Q: What does B3LYP-D4/C-PCM give for the third transition state in the aqueous cleavage of the Si-O bond of Si(CH3)F2-OSiH3 (a cluster model of a low-k organosilicate) by HF with H3O⁺ (3 further explicit waters, etchant at 1 mol/L, its parts already together, associative path; at this point: Si-O breaks)?
A: The r(Si–O_leaving) is 2.164 Å and the imaginary frequency magnitude is 86 cm^-1.

Q: What does B3LYP-D4/C-PCM give for the intermediate in the aqueous cleavage of the Si-O bond of Si(NH2)(OH)2-OSiH3 (a cluster model of silicon oxynitride) by HF with H3PO4 (3 further explicit waters, etchant at 1 mol/L, its parts already together, associative path; at this point: adduct)?
A: The r(Si–O_leaving) is 1.651 Å, the length of the new Si-F bond is 1.780 Å and the angle between the newly formed bond and the leaving-group bond is 92 °.

Q: What does B3LYP-D4/C-PCM give for the first transition state in the aqueous cleavage of the Si-O bond of Si(OH)3-OH by OH⁻ (2 further explicit waters, etchant at 1 mol/L, associative path; at this point: Si-O forms)?
A: The r(Si–O_leaving) is 1.651 Å, the imaginary frequency magnitude is 202 cm^-1, the bond-forming Si–O distance is 2.354 Å and the ∠(forming bond, bond to LG) is 83 °.

Task: estimate the B3LYP-D4/C-PCM result for the fourth transition state in the aqueous cleavage of the Si-O bond of SiF3-OSiH3 (a cluster model of SiO2) by HF2⁻ (2 further explicit waters, etchant at 1 mol/L, associative path; at this point: Si-O breaks).
Answer: r(Si–O_leaving) 3.165 Å and imaginary frequency magnitude 61 cm^-1

Q: What does B3LYP-D4/C-PCM give for the second transition state in the aqueous cleavage of the Si-O bond of SiF3-OGa(OH)2(H2O) (a cluster model of a silicate of Ga) by HF2⁻ (3 further explicit waters, etchant at 1 mol/L, associative path; at this point: 2 H transfers)?
A: The r(Si–O_leaving) is 1.674 Å and the imaginary frequency magnitude is 332 cm^-1.

Task: estimate the B3LYP-D4/C-PCM result for the second transition state in the aqueous cleavage of the Si-O bond of Si(OH)2-O in the ring Si(OH)2O(SiH2O)2 (a cluster model of strained SiO2) by H3PO4 with H3O⁺ (3 further explicit waters, etchant at 1 mol/L, its parts already together, associative path; at this point: 2 H transfers).
Answer: r(Si–O_leaving) 1.680 Å and imaginary frequency magnitude 433 cm^-1

Q: What does ωB97X-D3(BJ) give for the pre-reaction complex of the gas-phase reaction Si(CH3)3(OCH3) + SiCl(OSiH3)3 → SiCl(CH3)3 + Si(OCH3)(OSiH3)3 (singlet; second reactant: a molecular model of a chloride; surface modeled: silica)?
A: The Si-O internuclear distance for the bond formed in going from reactants to products is 3.35 Å and the Mayer bond order for the silicon–oxygen bond established in the course of the reaction is 0.00.

Task: estimate the B3LYP-D4/C-PCM result for the second intermediate (Int2) for HF2⁻ attack on Si(OH)2F-OSiH3 (a cluster representing SiO2) leading to Si–O bond rupture in water (4 further explicit waters, etchant at 1 mol/L, associative path; at this point: adduct).
Answer: r(Si–O_leaving) 1.972 Å

Q: What does B3LYP-D4/C-PCM give for the second intermediate in the aqueous cleavage of the Si-O bond of Si(OH)2F-OSi(OH)3 (a cluster model of SiO2) by acid hydrolysis with H3O⁺ (4 further explicit waters, etchant at 1 mol/L, associative path; at this point: adduct)?
A: The r(Si–O_leaving) is 1.723 Å.

Task: estimate the B3LYP-D4/C-PCM result for the first transition state in the aqueous cleavage of the Si-O bond of Si(OH)3-OAl(OH)2(H2O) (a cluster model of a silicate of Al) by H3PO4 (3 further explicit waters, etchant at 1 mol/L, associative path; at this point: Si-O forms and H transfer).
Answer: r(Si–O_leaving) 1.678 Å, imaginary frequency magnitude 854 cm^-1, bond-forming Si–O distance 1.873 Å and ∠(forming bond, bond to LG) 90 °

Q: What does B3LYP-D4/C-PCM give for the third intermediate in the aqueous cleavage of the Si-O bond of Si(NH2)3-OSiH3 (a cluster model of silicon oxynitride) by HF with H3PO4 (3 further explicit waters, etchant at 1 mol/L, its parts already together, associative path; at this point: adduct)?
A: The r(Si–O_leaving) is 1.612 Å, the length of the new Si-F bond is 1.620 Å and the angle between the newly formed bond and the leaving-group bond is 122 °.

Task: estimate the B3LYP-D4/C-PCM result for the third intermediate in the aqueous cleavage of the Si-O bond of SiF3-OAl(OH)2(H2O) (a cluster model of a silicate of Al) by H3PO4 (3 further explicit waters, etchant at 1 mol/L, associative path; at this point: adduct).
Answer: r(Si–O_leaving) 1.821 Å

Task: estimate the B3LYP-D4/C-PCM result for the second transition state for cleavage of the Si–O bond in the SiO2 cluster model Si(OSiH3)F2-OSiH3 by HF2⁻ in water (4 further explicit waters, etchant at 1 mol/L, associative path; at this point: Si-F forms and H transfer).
Answer: r(Si–O_leaving) 1.721 Å, imaginary frequency magnitude 59 cm^-1, bond-forming Si–F distance 2.609 Å and ∠(forming bond, bond to LG) 82 °

Task: estimate the B3LYP-D4/C-PCM result for the third transition state in the aqueous cleavage of the Si-O bond of Si(CH3)F2-OSiH3 (a cluster model of a low-k organosilicate) by HF (3 further explicit waters, etchant at 1 mol/L, associative path; at this point: Si-O breaks).
Answer: r(Si–O_leaving) 2.263 Å and imaginary frequency magnitude 123 cm^-1

Q: What does B3LYP-D4/C-PCM give for the second transition state in the aqueous cleavage of the Si-O bond of SiF3-OAl(OH)3⁻ (a cluster model of a silicate of Al) by HF (3 further explicit waters, etchant at 1 mol/L, associative path; at this point: 2 H transfers)?
A: The r(Si–O_leaving) is 1.661 Å and the imaginary frequency magnitude is 388 cm^-1.

Q: What does B3LYP-D4/C-PCM give for the intermediate in the aqueous cleavage of the Si-O bond of Si(CH3)2-O in the ring Si(CH3)2O(SiH2O) (a cluster model of a low-k organosilicate) by water (3 further explicit waters, in pure water, associative path; at this point: adduct)?
A: The r(Si–O_leaving) is 1.850 Å.

Task: estimate the B3LYP-D4/C-PCM result for the first intermediate in the aqueous cleavage of the Si-O bond of Si(OH)F2-OH by HF2⁻ with NH4⁺ (3 further explicit waters, etchant at 1 mol/L, its parts already together, associative path; at this point: adduct).
Answer: r(Si–O_leaving) 1.674 Å

Task: estimate the B3LYP-D4/C-PCM result for the second transition state in the aqueous cleavage of the Si-O bond of SiF3-OSiF3 (a cluster model of SiO2) by H3PO4 (3 further explicit waters, etchant at 1 mol/L, associative path; at this point: Si-O forms).
Answer: r(Si–O_leaving) 1.727 Å, imaginary frequency magnitude 64 cm^-1, bond-forming Si–O distance 2.975 Å and ∠(forming bond, bond to LG) 83 °

Task: estimate the B3LYP-D4/C-PCM result for the second transition state in the aqueous cleavage of the Si-O bond of Si(OH)3-OB(OH)3⁻ (a cluster model of borosilicate glass) by HF with HCl (3 further explicit waters, etchant at 1 mol/L, its parts already together, associative path; at this point: H transfer).
Answer: r(Si–O_leaving) 1.646 Å and imaginary frequency magnitude 564 cm^-1

Q: What does B3LYP-D4/C-PCM give for the third intermediate in the aqueous cleavage of the Si-O bond of SiF3-OSiH3 (a cluster model of SiO2) by F⁻ (4 further explicit waters, etchant at 1 mol/L, associative path; at this point: adduct)?
A: The r(Si–O_leaving) is 1.796 Å.

Task: estimate the B3LYP-D4/C-PCM result for TS3, acid (H3O⁺) hydrolysis of the Si-O bond of SiF3-OSiH3 (SiO2 cluster), aq. (4 further explicit waters, etchant at 1 mol/L, associative path; at this point: Si-O breaks).
Answer: r(Si–O_leaving) 2.672 Å and imaginary frequency magnitude 72 cm^-1

Task: estimate the B3LYP-D4/C-PCM result for the first intermediate in the aqueous cleavage of the Si-O bond of Si(OH)3-OSi(CH3)3 (a cluster model of a silylated oxide or low-k film) by HF (3 further explicit waters, etchant at 1 mol/L, associative path; at this point: adduct).
Answer: r(Si–O_leaving) 1.748 Å, length of the new Si-F bond 1.769 Å and angle between the newly formed bond and the leaving-group bond 178 °

Task: estimate the ωB97X-D3(BJ) result for an intermediate of the gas-phase ligand exchange Hf(CH3O)4 + SiH3N(CH3)2 → Hf(N(CH3)2)(CH3O)3 + SiH3OCH3 (singlet, with both the old and the new bonds).
Answer: Si-O internuclear distance for the bond formed in going from reactants to products 2.12 Å and Mayer bond order for the silicon–oxygen bond established in the course of the reaction 0.35

Q: What does B3LYP-D4/C-PCM give for the second transition state in the aqueous cleavage of the Si-O bond of Si(CH3)(OH)2-OSiH3 (a cluster model of a low-k organosilicate) by acid hydrolysis with H3O⁺ (2 further explicit waters, etchant at 1 mol/L, associative path; at this point: Si-O breaks and H transfer)?
A: The r(Si–O_leaving) is 2.211 Å and the imaginary frequency magnitude is 157 cm^-1.

Task: estimate the B3LYP-D4/C-PCM result for the first transition state in the aqueous cleavage of the Si-O bond of SiF-O at a bridgehead of the cage Si(OSiH2O)3SiH (a cluster model of SiO2) by HF2⁻ (3 further explicit waters, etchant at 1 mol/L, associative path; at this point: Si-F forms).
Answer: r(Si–O_leaving) 1.671 Å, imaginary frequency magnitude 142 cm^-1, bond-forming Si–F distance 2.203 Å and ∠(forming bond, bond to LG) 177 °

Task: estimate the B3LYP-D4/C-PCM result for the first intermediate in the aqueous cleavage of the Si-O bond of Si(OSi(OH)3)2(OH)-OSi(OH)3 (a cluster model of SiO2) by water (helped by H3PO4) (3 further explicit waters, etchant at 1 mol/L, associative path; at this point: adduct).
Answer: r(Si–O_leaving) 1.752 Å

Q: What does B3LYP-D4/C-PCM give for Si(OSiH3)2(OH)-OH (SiO2 cluster model) + H3PO4 + H3O⁺ at TS1 of aqueous Si-O bond cleavage (3 further explicit waters, etchant at 1 mol/L, its parts already together, associative path; at this point: Si-O forms)?
A: The r(Si–O_leaving) is 1.648 Å, the imaginary frequency magnitude is 102 cm^-1, the bond-forming Si–O distance is 2.123 Å and the ∠(forming bond, bond to LG) is 87 °.

Q: What does B3LYP-D4/C-PCM give for the second transition state in the aqueous cleavage of the Si-O bond of Si(OH)3-OH by H2PO4⁻ (3 further explicit waters, etchant at 1 mol/L, associative path; at this point: 2 H transfers)?
A: The r(Si–O_leaving) is 1.691 Å and the imaginary frequency magnitude is 568 cm^-1.

Task: estimate the B3LYP-D4/C-PCM result for the third transition state in the aqueous cleavage of the Si-O bond of Si(CF3)(OH)2-OSiH3 (a cluster model of a low-k film or a silane's monolayer) by HF with H3O⁺ (3 further explicit waters, etchant at 1 mol/L, its parts already together, associative path; at this point: Si-O breaks).
Answer: r(Si–O_leaving) 2.288 Å and imaginary frequency magnitude 129 cm^-1

Task: estimate the B3LYP-D4/C-PCM result for the third intermediate (INT3) in the aqueous H3PO4 cleavage of the Si-O bond of SiF3-OSiH3, a cluster model of SiO2 (2 further explicit waters, etchant at 1 mol/L, associative path; at this point: adduct).
Answer: r(Si–O_leaving) 1.877 Å

Task: estimate the B3LYP-D4/C-PCM result for the fourth intermediate in the aqueous cleavage of the Si-O bond of Si(OSiH3)F2-OSiH3 (a cluster model of SiO2) by OH⁻ (6 further explicit waters, etchant at 1 mol/L, associative path; at this point: adduct).
Answer: r(Si–O_leaving) 1.752 Å

Task: estimate the B3LYP-D4/C-PCM result for the first transition state in the aqueous cleavage of the Si-O bond of Si(CH2CH2CF3)(OH)2-OSiH3 (a cluster model of a low-k film or a silane's monolayer) by HF with H3O⁺ (3 further explicit waters, etchant at 1 mol/L, its parts already together, associative path; at this point: Si-F forms and 3 H transfers).
Answer: r(Si–O_leaving) 1.636 Å, imaginary frequency magnitude 175 cm^-1, bond-forming Si–F distance 2.166 Å and ∠(forming bond, bond to LG) 83 °